GGA-PBEsol gives a 2D sheet of Bi4Sb4SeS3Te8 (remark: doubtful) an ionization potential of 4.94 eV.
GGA-PBEsol predicts that the beta-carborundum (110) surface (6.2 Å thick hydrogen-passivated film) has an ionization potential of 5.16 eV.
SCAN predicts that the (100) surface of Ga2AlP3 (space group Imm2) (3.9 Å film) has an ionization potential of 6.01 eV.
GGA-PBE predicts that the CdHg2Te3 (010) surface (space group #44) (20.7 Å slab) has an ionization potential of 4.95 eV.
GGA-PBE predicts that the GeSi5 (11-20) surface (space group #156) (7.8 Å thick hydrogen-passivated film) has an ionization potential of 4.73 eV.
rev-vdW-DF2 gives a 2D sheet of Janus PtSSe (space group #156) (1L) (remark: doubtful) an ionization potential of 6.46 eV.
GGA-PBE gives the rubidium manganese tribromide (10-10) surface (space group #194) (6.6 Å slab) an ionization potential of 4.66 eV.
AM05 predicts that the (11-20) surface of GaAlB2N4 (space group P3m1) (5.7 Å film) has an ionization potential of 5.04 eV.
HSE06@PBE predicts that a 2D sheet of diarsenic trioxide (space group #43) (3-layer slab) has an ionization potential of 6.69 eV.
GGA-PBE gives a 2D sheet of magnesium indium selenide (space group #166) (1L) an ionization potential of 5.23 eV.
GGA-PBEsol predicts that the CuPt-ordered InP0.5As0.5 (11-20) surface (8.5 Å slab) has an ionization potential of 5.07 eV.
Experiment gives SiO2 (amorphous) an ionisation energy of 9.4 eV. GGA-PBE gives the α-quartz silicon(IV) oxide (0001) surface (9.1 Å slab) an ionization potential of 8.12 eV.